First-principles data

HSE06-D3(BJ)//r2SCAN+rVV10 run on clean amorphous Al2O3 surface, reaction Al* + 3 Hacac(g) → Al vacancy holding 3 H + Al(acac)3(g) at a top Al atom (originally bonded to 3 O), A = 1.11 nm² per surface cell (remark: r2SCAN+rVV10 missed its lab check on which materials etch; one patch of a glass that a learned potential made) finished: net reaction energy per atom removed = -3.63 eV
RPBE//r2SCAN+rVV10 run on non-crystalline HfO2 with 6.7 F atoms per square nanometre, reaction Hf* + 4 F* + C2H6(g) → Hf vacancy + HfF3(C2H5)(g) + HF(g) at a top Hf atom (originally bonded to 5 F and 1 O), A = 1.19 nm² per surface cell (remark: r2SCAN+rVV10 missed its lab check on which materials etch; one patch of a glass that a learned potential made; the surface is metastable, as it has a lower form) finished: net reaction energy per atom removed = 3.83 eV
rev-vdW-DF2//r2SCAN+rVV10 run on (110) ZnF2 surface, reaction Zn* + 2 F* + 2 Hacac(g) → Zn vacancy + Zn(acac)2(g) + 2 HF(g) at a top Zn atom (originally bonded to 5 F), A = 1.65 nm² per surface cell (remark: r2SCAN+rVV10 missed its lab check on which materials etch) finished: net reaction energy per atom removed = 2.30 eV
ωB97M-V//r2SCAN+rVV10 run on periodic bulk crystal of ZrF4 (space group C2/c), etch reaction ZrF4(s) + H2(g) → ZrHF3(g) + HF(g) (remark: only r2SCAN+rVV10 has a lab check's verdict) finished: net reaction energy per atom removed = 4.73 eV
r2SCAN+rVV10 run on fluorinated β-Ga2O3(010), with 11.6 F per nm², reaction Ga* + 3 F* + 2 SiBr4(g) → Ga vacancy + GaFBr2(g) + 2 SiFBr3(g) at a top Ga atom (originally bonded to 3 F and 2 O), 1.37 nm² cell (remark: this method missed its lab check on which materials etch; the surface is metastable, as it has a lower form) finished: net reaction energy per atom removed = 2.79 eV
rev-vdW-DF2//r2SCAN+rVV10 run on periodic bulk crystal of NiCl2 (space group R-3m), etch reaction NiCl2(s) + 2 HI(g) → NiI2(g) + 2 HCl(g) (remark: only r2SCAN+rVV10 has a lab check's verdict) finished: net reaction energy per atom removed = 1.49 eV
r2SCAN+rVV10 run on bulk AlF3 (space group R-3c), etch reaction AlF3(s) + NMe3(g) → AlF3(NMe3)(g) finished: net reaction energy per atom removed = 1.31 eV
rev-vdW-DF2//r2SCAN+rVV10 run on LaF3(0001), reaction La* + 3 F* + HCl(g) → La vacancy + LaF2Cl(g) + HF(g) at a top La atom (originally bonded to 9 F), 1.33 nm² cell (remark: r2SCAN+rVV10 missed its lab check on which materials etch) finished: net reaction energy per atom removed = 5.39 eV
r2SCAN+rVV10 run on rutile-structured SnO2(110) after surface fluorination to 9.3 F/nm², reaction Sn* + 4 F* + 3 SiCl4(g) → Sn vacancy + SnFCl3(g) + 3 SiFCl3(g) at a top Sn atom (originally bonded to 5 O and 1 F), A = 1.29 nm² per surface cell (remark: this method missed its lab check on which materials etch; sensitive to the slab's thickness) finished: net reaction energy per atom removed = 3.19 eV
ωB97M-V//r2SCAN+rVV10 run on periodic bulk crystal of GaF3 (space group R-3c), etch reaction GaF3(s) + PMe3(g) → GaF3(PMe3)(g) (remark: only r2SCAN+rVV10 has a lab check's verdict) finished: net reaction energy per atom removed = 1.06 eV
HSE06-D3(BJ)//r2SCAN+rVV10 run on β-ZrF4(100), reaction Zr* + 4 F* + 4 Hhfac(g) → Zr vacancy + Zr(hfac)4(g) + 4 HF(g) at a top Zr atom (originally bonded to 6 F), 1.54 nm² cell (remark: r2SCAN+rVV10 missed its lab check on which materials etch) finished: net reaction energy per atom removed = 2.69 eV
rev-vdW-DF2//r2SCAN+rVV10 run on ZrO2(-111) (monoclinic, fluorinated surface, 18.0 F/nm²), reaction Zr* + 4 F* + 2 Hacac(g) → Zr vacancy + ZrF2(acac)2(g) + 2 HF(g) at a top Zr atom (originally bonded to already come out onto the surface, 6.4 Å from its site, and has 6 F), reconstructed surface, 1.33 nm² cell (remark: r2SCAN+rVV10 missed its lab check on which materials etch; the surface has many rebuilt forms, and lower ones may exist; the surface is metastable, as it has a lower form) finished: net reaction energy per atom removed = 1.77 eV
RPBE//r2SCAN+rVV10 run on periodic bulk crystal of LiF (space group Fm-3m), etch reaction LiF(s) + H2(g) → LiH(g) + HF(g) (remark: only r2SCAN+rVV10 has a lab check's verdict) finished: net reaction energy per atom removed = 4.41 eV
HSE06-D3(BJ)//r2SCAN+rVV10 run on CoCl2(10-14) with one added CoCl2 unit, reaction Co* + 2 Cl* + 2 H(Me2amd)(g) → Co(Me2amd)2(g) + 2 HCl(g) (Me2amd = N,N'-dimethylacetamidinate) at the added Co atom (originally bonded to 4 Cl), A = 1.49 nm² per surface cell (remark: r2SCAN+rVV10 missed its lab check on which materials etch; another spin state is close in energy) finished: net reaction energy per atom removed = 2.38 eV
HSE06-D3(BJ)//r2SCAN+rVV10 run on periodic bulk crystal of HfF4 (space group C2/c), etch reaction HfF4(s) + HNMe2(g) → HfF3(NMe2)(g) + HF(g) (remark: only r2SCAN+rVV10 has a lab check's verdict) finished: net reaction energy per atom removed = 3.42 eV
ωB97M-V//r2SCAN+rVV10 run on MnCl2(10-14), reaction Mn* + 2 Cl* + pyridine(g) → Mn vacancy + MnCl2(py)(g) (py = pyridine) at a top Mn atom (originally bonded to 5 Cl), 1.58 nm² cell (remark: not checked against measurements) finished: net reaction energy per atom removed = 1.78 eV
ωB97M-V//r2SCAN+rVV10 run on InF3(01-12), reaction In* + 3 F* + 3 H2(g) → In vacancy + InH3(g) + 3 HF(g) at a top In atom (originally bonded to 6 F), 1.17 nm² cell (remark: r2SCAN+rVV10 missed its lab check on which materials etch) finished: net reaction energy per atom removed = 5.86 eV
rev-vdW-DF2//r2SCAN+rVV10 run on bixbyite-structure In2O3(111) fluorinated to 3.4 F per nm², reaction In* + 3 F* + 2 pyridine(g) → In vacancy + InF3(py)2(g) (py = pyridine) at a top In atom (originally bonded to 3 O and 3 F), A = 1.78 nm² per surface cell (remark: not checked against measurements) finished: net reaction energy per atom removed = 2.99 eV
HSE06-D3(BJ)//r2SCAN+rVV10 run on fluorinated wurtzite ZnO(10-10) with 11.9 F/nm², reaction Zn* + 2 F* + 2 NH3(g) → Zn vacancy + ZnF2(NH3)2(g) at a top Zn atom (originally bonded to 4 F and 1 O), A = 1.34 nm² per surface cell (remark: not checked against measurements; the surface is metastable, as it has a lower form) finished: net reaction energy per atom removed = 0.87 eV
rev-vdW-DF2//r2SCAN+rVV10 run on ScF3(100) at its sixfold site, reaction Sc* + 3 F* + 2 HCl(g) → Sc vacancy + ScFCl2(g) + 2 HF(g) at a top Sc atom (originally bonded to 6 F), 1.62 nm² cell (remark: r2SCAN+rVV10 missed its lab check on which materials etch; includes a rearrangement of the surface; the vacancy's form may be peculiar to r2SCAN+rVV10) finished: net reaction energy per atom removed = 4.68 eV
r2SCAN+rVV10 run on bulk Co (space group P63/mmc), etch reaction Co(s) + 2 HCl(g) + CO(g) → CoCl2(CO)(g) + H2(g) (remark: another spin state is close in energy) finished: net reaction energy per atom removed = 0.12 eV
ωB97M-V//r2SCAN+rVV10 run on (10-14) MgCl2 surface, reaction Mg* + 2 Cl* + CH3OH(g) → Mg vacancy + MgCl(OCH3)(g) + HCl(g) at a top Mg atom (originally bonded to 5 Cl), A = 1.56 nm² per surface cell (remark: r2SCAN+rVV10 missed its lab check on which materials etch) finished: net reaction energy per atom removed = 4.24 eV
ωB97M-V//r2SCAN+rVV10 run on bulk CdF2 (space group Fm-3m), etch reaction CdF2(s) + HCl(g) → CdFCl(g) + HF(g) (remark: only r2SCAN+rVV10 has a lab check's verdict) finished: net reaction energy per atom removed = 2.33 eV